At the r2SCAN+rVV10 level, P42/nmc-phase HfO2 whose cation sites are 3.12% Be and whose O sites are 1.56% vacant, the vacancies compensating the dopant (clamped to the polar phase's (111) plane at 0% biaxial strain, in its own lowest orientation, one quasi-random Hf31BeO63 cell) (remark: not checked against measurements; the tetragonal cell is distorted, and is tetragonal only on average) shows an average high-frequency dielectric constant ε_∞ of 4.66.